According to r²SCAN+rVV10, a C atom (in C8H23N4Ti; bonded to 2 H and N, and to 3 W of the surface; one of 2 alike) of reacted Ti(NMe2)4 (split into C8H23N4Ti (on W) and H (on W)) on clean W(110) (coverage 0.88 per nm²) (remark: other products may be lower) has a minimum C–H bond length of 1.11 Å, a length of the longest carbon–hydrogen bond of 1.13 Å, a C-N bond distance of 1.44 Å, a shortest adsorbate–surface C–W distance of 2.27 Å, a maximum C–W bond distance to the substrate of 2.59 Å and a Δz above the uppermost heavy atom of the adsorbate-free surface of 1.8 Å.
According to r²SCAN+rVV10, a C atom (bonded to 2 H and C, and to 2 Mo of the surface) of intact adsorbed C2H4 on clean Mo(110) (coverage 0.89 per nm²) (remark: at best metastable, as a reacted form is lower) has a minimum C–H bond length of 1.09 Å, a length of the longest carbon–hydrogen bond of 1.12 Å, a carbon–carbon bond length of 1.50 Å, a shortest adsorbate–surface C–Mo distance of 2.18 Å, a maximum C–Mo bond distance to the substrate of 2.47 Å and a Δz above the uppermost heavy atom of the adsorbate-free surface of 1.9 Å.
According to r²SCAN+rVV10, a C atom (in C2H5; bonded to 2 H and C, and to 2 Ru of the surface) of reacted ZnEt2 (split into C2H5Zn (on Ru) and C2H5 (on Ru)) on bare RuAl(110) (coverage 1.00 per nm²) (remark: other products may be lower) has a minimum C–H bond length of 1.10 Å, a length of the longest carbon–hydrogen bond of 1.16 Å, a carbon–carbon bond length of 1.50 Å, a shortest adsorbate–surface C–Ru distance of 2.21 Å, a maximum C–Ru bond distance to the substrate of 2.30 Å and a Δz above the uppermost heavy atom of the adsorbate-free surface of 1.8 Å.
According to r²SCAN+rVV10, a C atom (in C2H5S; bonded to 3 H and C) of reacted EtSH (split into C2H5S (on Ga) and H (on N)) on bare GaN(10-10) (coverage 1.01 per nm²) (remark: other products may be lower) has a minimum C–H bond length of 1.09 Å, a length of the longest carbon–hydrogen bond of 1.10 Å, a carbon–carbon bond length of 1.52 Å and a Δz above the uppermost heavy atom of the adsorbate-free surface of 2.7 Å.
According to r²SCAN+rVV10, a C atom (in C6H20N4Ta; bonded to 3 H and N; one of 6 alike) of the adsorbed product of the step N-Ta(NMe2)4* + NH3 → N-Ta(NH2)(NMe2)3* + HNMe2 (earlier: Ta(NMe2)5 binds at N-H and loses NMe2 as HNMe2) on NH2/NH-terminated β-Si3N4(0001) with 6.0 NH2 nm⁻² and 6.0 NH nm⁻² (coverage 0.67 per nm²) (remark: the product may have lower forms) has a minimum C–H bond length of 1.09 Å, a length of the longest carbon–hydrogen bond of 1.10 Å, a C-N bond distance of 1.45 Å and a Δz above the uppermost heavy atom of the adsorbate-free surface of 3.6 Å.
At the r²SCAN+rVV10 level, a C atom (in C3H9O3Si; bonded to 2 H, O and Si) of the adsorbed product of the step O-SiMe3* + O3 → O-SiMe2(CH2-OOOH)* (earlier: SiMe3(NMe2) binds at O-H and loses NMe2 as HNMe2) on α-cristobalite SiO2(101) with 4.9 single silanols per nm² (coverage 0.61 per nm²) (remark: the product may have lower forms) shows a minimum C–H bond length of 1.09 Å, a length of the longest carbon–hydrogen bond of 1.10 Å, a C-O bond distance of 1.42 Å, a C-Si bond distance of 1.89 Å and a Δz above the uppermost heavy atom of the adsorbate-free surface of 2.3 Å.
At the r²SCAN+rVV10 level, a C atom (bonded to 3 H and In; C-In 2.18 Å) of intact adsorbed (3-dimethylaminopropyl)dimethylindium on bare non-crystalline InGaZnO4 (coverage 0.86 per nm²) (remark: one small patch, and a learned potential made the glass; partly dissociated, with a bond stretched by over 18%; at best metastable, as a reacted form is lower) shows a minimum C–H bond length of 1.09 Å, a length of the longest carbon–hydrogen bond of 1.10 Å and a Δz above the uppermost heavy atom of the adsorbate-free surface of 0.8 Å.
At the r²SCAN+rVV10 level, a C atom (bonded to 3 H and C; C-C 1.50 Å; one of 3 alike) of intact adsorbed Si(OEt)4 on clean Ru(0001) (coverage 0.99 per nm²) shows a minimum C–H bond length of 1.09 Å, a length of the longest carbon–hydrogen bond of 1.10 Å and a Δz above the uppermost heavy atom of the adsorbate-free surface of 3.5 Å.
According to r²SCAN+rVV10, a C atom (bonded to 3 H and O) of intact adsorbed MeOH on clean Rh(111) (coverage 1.01 per nm²) has a minimum C–H bond length of 1.09 Å, a length of the longest carbon–hydrogen bond of 1.10 Å, a C-O bond distance of 1.44 Å and a Δz above the uppermost heavy atom of the adsorbate-free surface of 3.0 Å.
According to r²SCAN+rVV10, a C atom (bonded to 3 H and N; C-N 1.48 Å; one of 5 alike) of intact adsorbed HfCp(NMe2)3 on clean Si(100)-p(2×2) with buckled dimers (coverage 0.85 per nm²) (remark: partly dissociated, with a bond stretched by over 18%) has a minimum C–H bond length of 1.09 Å, a length of the longest carbon–hydrogen bond of 1.10 Å and a Δz above the uppermost heavy atom of the adsorbate-free surface of 1.5 Å.
At the r²SCAN+rVV10 level, a C atom (bonded to 3 H and C; 0.6 Å above the adsorbate-free surface's top heavy atom) of intact adsorbed acetylacetone (enol) on OH-terminated amorphous Al2O3 (7.2 OH nm⁻²) (coverage 0.90 per nm²) (remark: one small patch, and a learned potential made the glass; the surface is metastable, as it has a lower form) shows a minimum C–H bond length of 1.09 Å, a length of the longest carbon–hydrogen bond of 1.10 Å and a carbon–carbon bond length of 1.48 Å.
At the r²SCAN+rVV10 level, a C atom (bonded to 3 H and C) of intact adsorbed MeCHO on clean TiN(100) surface (coverage 0.86 per nm²) shows a minimum C–H bond length of 1.09 Å, a length of the longest carbon–hydrogen bond of 1.10 Å, a carbon–carbon bond length of 1.51 Å and a Δz above the uppermost heavy atom of the adsorbate-free surface of 2.9 Å.
At the r²SCAN+rVV10 level, a C atom (bonded to 2 H, C and Al, and to Al of the surface) of intact adsorbed AlEt3 on bare NiAl(110) (coverage 1.08 per nm²) shows a minimum C–H bond length of 1.10 Å, a length of the longest carbon–hydrogen bond of 1.11 Å, a carbon–carbon bond length of 1.53 Å, a C-Al bond distance of 2.23 Å, a bond length between adsorbate C and surface Al of 2.19 Å and a Δz above the uppermost heavy atom of the adsorbate-free surface of 2.5 Å.
According to r²SCAN+rVV10, a C atom (in C4H10Ga; bonded to 3 H and C; one of 2 alike) of reacted GaEt3 (split into C4H10Ga (on Co) and C2H5 (on Co)) on bare Co(0001) (coverage 1.19 per nm²) (remark: other products may be lower) has a minimum C–H bond length of 1.09 Å, a length of the longest carbon–hydrogen bond of 1.10 Å, a carbon–carbon bond length of 1.53 Å and a Δz above the uppermost heavy atom of the adsorbate-free surface of 3.7 Å.
According to r²SCAN+rVV10, a C atom (in C9H17N2O3Zr; bonded to 3 H and N; one of 4 alike) of the adsorbed product of the step O-Zr(C5H5)(NMe2)2* + O3 → O-Zr(NMe2)2(C5H5O3)* (earlier: ZrCp(NMe2)3 binds at O-H and loses NMe2 as HNMe2) on ZrO2(-111) (monoclinic, hydroxylated, bridging OH at 4.5 nm⁻²) (coverage 0.75 per nm²) (remark: the product may have lower forms) has a minimum C–H bond length of 1.09 Å, a length of the longest carbon–hydrogen bond of 1.10 Å, a C-N bond distance of 1.46 Å and a Δz above the uppermost heavy atom of the adsorbate-free surface of 1.6 Å.
At the r²SCAN+rVV10 level, a C atom (bonded to 3 H and N; one of 2 alike) of intact adsorbed SiMe3(NMe2) on bare cubic TaN(100), distorted (coverage 0.65 per nm²) (remark: the thin slab distorts; the surface is metastable, as it has a lower form; at best metastable, as a reacted form is lower) shows a minimum C–H bond length of 1.09 Å, a length of the longest carbon–hydrogen bond of 1.10 Å, a C-N bond distance of 1.49 Å and a Δz above the uppermost heavy atom of the adsorbate-free surface of 2.2 Å.
At the r²SCAN+rVV10 level, a C atom (in C6H18HfN3; bonded to 3 H and N; one of 6 alike) of the adsorbed product of the step Si-H* + Hf(NMe2)4 → Si-Hf(NMe2)3* + HNMe2 on hydrogen-terminated 4H-SiC(0001) with a single Si–H bond on every outermost Si atom (coverage 1.02 per nm²) (remark: the product may have lower forms) shows a minimum C–H bond length of 1.09 Å, a length of the longest carbon–hydrogen bond of 1.10 Å, a C-N bond distance of 1.45 Å and a Δz above the uppermost heavy atom of the adsorbate-free surface of 4.3 Å.
At the r²SCAN+rVV10 level, a C atom (bonded to 3 H and N; one of 2 alike) of intact adsorbed SiMe3(NMe2) on OH-terminated anatase TiO2(001) (4.7 terminal OH nm⁻²) (coverage 0.78 per nm²) (remark: the real surface's full reconstruction is left out; at best metastable, as a reacted form is lower) shows a minimum C–H bond length of 1.09 Å, a length of the longest carbon–hydrogen bond of 1.10 Å, a C-N bond distance of 1.49 Å and a Δz above the uppermost heavy atom of the adsorbate-free surface of 1.2 Å.
According to r²SCAN+rVV10, a C atom (bonded to 2 H, N and C) of gaseous ethyldimethylamine (NEtMe2) (isolated molecule) has a minimum C–H bond length of 1.09 Å, a length of the longest carbon–hydrogen bond of 1.11 Å, a C-N bond distance of 1.46 Å and a carbon–carbon bond length of 1.52 Å.
According to r²SCAN+rVV10, a C atom (bonded to 3 H and N; one of 6 alike) of gaseous (tert-butyl)tris(dimethylamido)tin (Sn(tBu)(NMe2)3) (isolated molecule) has a minimum C–H bond length of 1.09 Å, a length of the longest carbon–hydrogen bond of 1.10 Å and a C-N bond distance of 1.45 Å.
At the r²SCAN+rVV10 level, a C atom (bonded to 3 H and C; the lower in binding energy of 2 such; one of 2 alike) of gaseous 2,4-dimethyl-1,3-pentadiene (Hdmpd) (isolated molecule) shows a minimum C–H bond length of 1.09 Å, a length of the longest carbon–hydrogen bond of 1.10 Å and a carbon–carbon bond length of 1.50 Å.
At the r²SCAN+rVV10 level, a C atom (in CH3; bonded to 3 H, and to Si of the surface; 1.5 Å above the adsorbate-free surface's top heavy atom) of reacted GaMe3 (split into CH3Ga (on Ni and Si) and 2 × CH3 (on Si)) on pristine (010) facet of Pnma NiSi (smallest lattice constant b) (coverage 0.89 per nm²) (remark: the thin slab distorts; the surface is metastable, as it has a lower form; other products may be lower) shows a minimum C–H bond length of 1.09 Å, a length of the longest carbon–hydrogen bond of 1.11 Å and a bond length between adsorbate C and surface Si of 1.90 Å.
At the r²SCAN+rVV10 level, a C atom (in C8H25N4Zr; bonded to 3 H and N; one of 8 alike) of reacted Zr(NMe2)4 (turned into C8H25N4Zr (with H from the slab, on Hf and O)) on OH-terminated amorphous HfO2 (6.7 OH nm⁻²) (coverage 0.84 per nm²) (remark: one small patch, and a learned potential made the glass; other products may be lower) shows a minimum C–H bond length of 1.09 Å, a length of the longest carbon–hydrogen bond of 1.10 Å, a C-N bond distance of 1.45 Å and a Δz above the uppermost heavy atom of the adsorbate-free surface of 2.9 Å.
At the r²SCAN+rVV10 level, a C atom (bonded to 3 H and Al, and to Ir of the surface) of intact adsorbed AlMe2(OiPr) on clean Ir(111) (coverage 0.98 per nm²) (remark: partly dissociated, with a bond stretched by over 18%) shows a minimum C–H bond length of 1.09 Å, a length of the longest carbon–hydrogen bond of 1.11 Å, a C-Al bond distance of 2.32 Å, a bond length between adsorbate C and surface Ir of 2.16 Å and a Δz above the uppermost heavy atom of the adsorbate-free surface of 2.3 Å.